According to AMSET without the carriers' screening of phonons (r2SCAN's bands fitted to HSE06's, with spin-orbit coupling), rutile (TiO₂) (temperature: 900, bands: hse06, carriers: holes, doping: 19) has a p-type carrier mobility at 900 K computed with AMSET of 2 cm2/V·s, a hole mobility μh at 900 K along the second-highest-mobility axis (AMSET) of 2 cm2/V·s, a ratio of POP to total scattering rate for holes in the pristine crystal at T = 900 K of 99 %, an inverse hole lifetime due to polar phonons in the impurity-free crystal at 900 K of 508.4 per ps, a μp from AMSET at 900 K and 10¹⁹ holes/cm³ of 2 cm2/V·s and an AMSET electrical conductivity at 900 K for a hole concentration of 10¹⁹ cm⁻³ of 3 S/cm.
According to HSE06+D3, Ga2 Ge1 Te1 in I-42d has a calculated minimum direct band gap of 1.27 eV, a calculated electronic band gap Eg with SOC included of 1.09 eV, a theoretical density of 5.51 g/cm^3 and a signed distance to the hull of all other phases (positive above) of -8 meV/atom.